According to RPBE on r2SCAN geometries, dissolved Ir in CoSi2 in Fm-3m (rich limits set by the pure elements or spontaneous vacancies, ignoring other compounds) (remark: the same calculation in r2SCAN missed its lab check; this route is in doubt) has an activation energy for Co-vacancy-mediated diffusion at equilibrium under Co-rich conditions, referenced to the most stable site of 4.90 eV, an activation energy for Si-vacancy-mediated diffusion at equilibrium under Co-rich conditions, referenced to the most stable site of 3.69 eV, an activation energy for Co-vacancy-mediated diffusion at equilibrium under Si-rich conditions, referenced to the most stable site of 3.00 eV and an activation energy for Si-vacancy-mediated diffusion at equilibrium under Si-rich conditions, referenced to the most stable site of 5.51 eV.